Crystal & Case & Method & Remark & Molecular adsorption energy (negative if bound) [eV] \\
\hline
a-Ta$_2$O$_5$ (4.7 OH/nm²) & tricarbonyl(cycloheptatriene)molybdenum adsorbed, cell footprint 1.27 nm² & optB88-vdW//r2SCAN+rVV10 & not checked against measurements; one patch of a glass that a learned potential made; the slab has a lower form & -1.55 \\